Ga<sub>2</sub>SbB<sub>2</sub>As<sub>5</sub> [Imm2]; r2SCAN; theoretical E<sub>gap</sub> 0.0 eV